Simulation summary

TiNb3B4 (Cm, no. 8) by optB86b-vdW (remark: doubtful: it includes the strain energy of another functional's geometry) → excess enthalpy over a mechanical mixture of Cmcm NbB and Cmcm TiB -13.80 meV/atom